Computed values

compound  case  functional  remark  net spin on the atom (in its Voronoi cell) [electrons]
Si  Nb interstitial (Nb_i), charge +2, spin 3/2, about Td symmetry, nucleus: Si with 4 Si at 2.34 to 2.36 Å, 4.83 Å from the atom with the most spin, mean of 4 alike  r2SCAN on HSE06 geometries  sensitive to the k-mesh  0.030
β-CSi  B-for-C substitution (B_C), 3C polytype, charge +1, spin 1, about C3v symmetry, nucleus: Si with 3 C at 1.86 to 1.88 Å and 1 B at 2.02 Å, 2.02 Å from the atom with the most spin, mean of 3 alike  PBEsol on HSE06 geometries  the ground state is unsure  0.077